Within hybrid DFT (HSE06), a random alloy of As1.267Sb0.733Te3 (space group R-3m) is found to have an energy gap E$_{g}$ from the VBM to the CB valley at k ≈ (0.13, 0.13, 0) of 0.70 eV, a gap from the valence-band maximum to the conduction-band edge at zone-boundary k = (0.5, 0, 0.5) of 0.76 eV, an energy gap E$_{g}$ from the VBM to the CB valley at k ≈ (0.07, 0.07, 0) of 0.82 eV and a gap from the valence-band maximum to the conduction-band edge at zone-boundary k = (0, 0.5, 1) of 0.86 eV.

Within hybrid DFT (HSE06), a random alloy of SnSe0.9Te0.1 (space group Pnma) is found to have a bandgap to the zone-center conduction band edge of 1.19 eV.

A randomly mixed alloy of SnTe$_{0.75}$S$_{0.25}$ (space group Pnma) was studied in hybrid DFT (HSE06), where its energy gap E$_{g}$ from the VBM to the CB valley at k ≈ (0, 0.3, 0.24) equals 1.03 eV, its energy gap E$_{g}$ from the VBM to the CB valley at k ≈ (0, 0.32, 0) equals 1.05 eV and its energy gap E$_{g}$ from the VBM to the CB valley at k ≈ (0, 0.49, 0.12) equals 1.12 eV.